Calculated properties

Crystal	Space group	Theory	Result	experiment
Ti2ZrMgC	P4/mmm	DFT (r2SCAN)	number of electrons in occupied 4d states per Zr atom 3.3; normalized first moment of the occupied Zr 4d projected density of states about E_F -1.83 eV; number of electrons in occupied 3d states per Ti atom 2.9; normalized first moment of the occupied Ti 3d projected density of states about E_F -1.54 eV; number of electrons in occupied 2p states per C atom 3.5; normalized first moment of the occupied C 2p projected density of states about E_F -3.38 eV	-
54R-ZnS	R3m	DFT (r2SCAN)	m_e* in the ab plane 0.21 m_e; effective electron mass in the c direction 0.22 m_e	ZnS (wurtzite, P63mc): electron mass = 0.28 m_e (in the basal plane), electron mass = 0.28 m_e (along c)